Computed values

the reaction Al(CH3)2Cl* → Al(CH3)Cl* + CH3* on Al-terminated Al3Ti(110) precovered with 3.6 CH3CH(CH3)O per nm², 1.4 nm² cell; r²SCAN+rVV10//rev-vdW-DF2 (remark: the same calculation in rev-vdW-DF2 missed its lab check on clean surfaces' barriers; the layer rearranges into a higher form than its reference, and a lower one may exist; no saddle, and the path may rise further); barrier along the proposed path, relative to the gas-phase reactant: -0.75 eV
reaction Al(CH3)2(Cp)* → Al(CH3)2* + (Cp)* on Al-terminated NiAl(100); RPBE//rev-vdW-DF2 (remark: no saddle was found on the path); barrier along the proposed path, relative to the gas-phase reactant: -1.09 eV
decomposition of surface-bound HCOOH to surface-bound COOH and H on Ru(0001) with 4.9 coadsorbed C2H5 per nm², slab area 1.02 × 10⁻¹⁴ cm² per cell; RPBE//rev-vdW-DF2 (remark: the layer has a lower arrangement that the search missed; the search may have missed a lower arrangement of the layer; the barrier may be far too high, as the top wasn't joined to the reactant; any barrier to entering the layer is left out; no saddle, as the path falls straight to the products); barrier along the proposed path, relative to the gas-phase reactant: 0.87 eV
Si3H8(a) → SiH3SiH2SiH2(a) + H(a) on Si-terminated NbSi2(10-12) predosed to a coverage of 6.5 Br atoms/nm², slab area 1.53 × 10⁻¹⁴ cm² per cell; optB88-vdW//rev-vdW-DF2 (remark: the same calculation in rev-vdW-DF2 missed its lab check on clean surfaces' barriers; the surface itself rearranges; the layer rearranges into a higher form than its reference, and a lower one may exist; the barrier may be far too high, as the top wasn't joined to the reactant; getting through the layer probably has a higher barrier; no saddle, as the path falls straight to the products); barrier along the proposed path, relative to the gas-phase reactant: 0.13 eV
MoO2I2* → MoO2I* + I* on Mo(321) precovered with 16.2 B/nm², slab area 1.11 × 10⁻¹⁴ cm² per cell; r²SCAN+rVV10//rev-vdW-DF2 (remark: the same calculation in rev-vdW-DF2 missed its lab check on clean surfaces' barriers; the search may have missed a lower arrangement of the layer; no saddle was found on the path); barrier along the proposed path, relative to the gas-phase reactant: -3.69 eV; gas-referenced peak energy of the proposed pathway relative to that on the bare surface: 3.95 eV
reaction Al(CH3CH(CH2)CH3)3* → Al(CH3CH(CH2)CH3)2* + CH3CH(CH2)CH3* on Al-terminated D023-ZrAl3(110); rev-vdW-DF2 (remark: this method missed its lab check; no saddle, as the path falls straight to the products; a reactant or product has no intact minimum); barrier along the proposed path, relative to the gas-phase reactant: -1.52 eV